DFT results

cubic ordered Al0.75Ga0.25P (P-43m, cubic), uniaxially strained by +1.5% along [001]
functional: HSE06@PBE
computed lowest direct band-gap energy E_dir: 2.251 eV

VMo2S3Se3 (P3m1)
functional: DFT-LDA
electronic density of states near the Fermi level (within about 0.2 eV): 0.339 states/eV per atom
spin polarization around the Fermi energy: -8.22 %
highest spin moment of any atom: 0.208 μ_B